r²SCAN+U gives Rb3NpF8 in I4/mmm a mean Bader basin volume (Rb) of 25.4 Å³, a mean Bader basin volume (Np) of 14.2 Å³ and a mean Bader basin volume (F) of 15.7 Å³. r²SCAN+rVV10 predicts that bismuth-IV has a states at the Fermi level per eV per atom of its element (Bi 6s) of 0.027 and a states at the Fermi level per eV per atom of its element (Bi 6p) of 0.41. r²SCAN predicts that K3Ag in Fm-3m has an interband ε2 (3 eV) of 1.6 and an interband ε2 (5 eV) of 0.80. r²SCAN gives CuInTiSe2S in Cmcm an interband ε2 (0.5 eV) of 16, an interband ε2 (0.75 eV) of 14, an interband ε2 (1 eV) of 13, an interband ε2 (1.25 eV) of 18, an interband ε2 (1.5 eV) of 18 and an interband ε2 (2 eV) of 14. r²SCAN predicts that Ta2C (tantalum hemicarbide) in Pbcn has a states at the Fermi level of 0.28 per eV per atom. r²SCAN predicts that Bi2Pd3O8 in C2/m has an energy of formation of -0.7 eV per atom. r²SCAN+rVV10 gives KAl2Br8 in P-1 an energy of formation of -1.2 eV per atom. r²SCAN+rVV10 gives Sr2ZnAs2 in P-6m2 a shear modulus of 27.7 GPa, a Young's modulus of 68.5 GPa, a Poisson ratio of 0.24, a density of 4.77 g/cm³, a hydrostatic bulk modulus of 41.2 GPa and a universal anisotropy index of 0.19. r²SCAN+rVV10 predicts that RbGdSe4 in P4/nbm has a mean spins with what they induce (Gd) of 7 μB. r²SCAN+rVV10 predicts that La2AuTe4 in P2_1/m has a states at the Fermi level per eV per atom of its element (La 5d) of 0.13, a states at the Fermi level per eV per atom of its element (La 4f) of 0.041, a states at the Fermi level per eV per atom of its element (Au 5d) of 0.032, a states at the Fermi level per eV per atom of its element (Te 5s) of 0.005 and a states at the Fermi level per eV per atom of its element (Te 5p) of 0.098. r²SCAN with spin–orbit coupling gives Ag3NbO4 in C2/c a valence spin splitting of 0.00 meV, a valence spin splitting coefficient α of 0.00 eV Å, a conduction spin splitting of 0.00 meV and a conduction spin splitting coefficient α of 0.00 eV Å. r²SCAN gives LaSc4In5 in P4/mmm a mean Bader basin volume (La) of 25.6 Å³, a mean Bader basin volume (Sc) of 13.6 Å³ and a mean Bader basin volume (In) of 31.8 Å³.